optB88-vdW predicts that Cd1 I1 Sb1 (P2_1/m) (remark: doubtful: the cell is unstable against strain in DFT) has a bulk modulus of 18 GPa.
r2SCAN-L gives Cd6ZnSe7 (R3m) (remark: doubtful: it includes the strain energy of another functional's geometry) a formation energy per atom of -0.71 eV atom⁻¹.
vdW-DF2 gives Cu1 Pd3 Pt2 (P4/mmm) an average volume per atom of 16.6 Å³ per atom.
DFT-PBEsol predicts that Cu4 Ni2 Sb3 Sn3 (R32) has a minimum optical phonon frequency ω_min at the Γ point (imaginary modes negative) of 78.31 cm-1.